DFT results

YScSi2O7 (C2/m, no. 12), C2 order with 67% unlike pairs | PBE (remark: doubtful: it includes the strain energy of another functional's geometry) | ΔHf -3.18 eV per atom
HfVS4 (hafnium vanadium sulfide) (P-4m2, no. 115) | SevenNet-0 (machine-learned potential) (remark: doubtful) | ΔHf -0.97 eV per atom
ScGa5Al2O12 (scandium gallium aluminum oxide) (R3, no. 146) | PBEsol | ΔHf -2.44 eV per atom
silicon(IV) oxide (P6_222, no. 180) | r2SCAN (remark: doubtful: it includes the strain energy of another functional's geometry) | ΔHf -3.05 eV per atom; vs expt.: SiO2 (cristobalite): formation enthalpy -909.5 kJ/mol (298 K)
Cr4Cu3O8 (chromium copper oxide) (P-1, no. 2) | PBE+U | ΔHf -1.51 eV per atom
ordered Si0.5Ge0.5 (P6_3/mmc, no. 194) | SCAN (remark: doubtful: it includes the strain energy of another functional's geometry) | ΔHf 0.44 eV per atom
Cu2Cr2PAs (P4mm, no. 99) | PET-OMat-S (machine-learned potential) | ΔHf -0.05 eV per atom
FeCrGe (iron chromium germanide) (P6_3/mmc, no. 194) | vdW-DF-cx (remark: doubtful: it includes the strain energy of another functional's geometry) | ΔHf 0.13 eV per atom
intermetallic LiCo6Bi4 (P-6m2, no. 187) | WC (remark: doubtful: it includes the strain energy of another functional's geometry) | ΔHf 0.34 eV per atom
zinc gallium sulfide (Fd-3m, no. 227) | PBE+D3(BJ) | ΔHf -0.74 eV per atom
Pb3CGe2 (Cm) | SCAN (remark: doubtful: it includes the strain energy of another functional's geometry) | ΔHf 0.75 eV per atom
intermetallic Co9HgTlPb (I4mm, no. 107) | PBE | ΔHf 0.47 eV per atom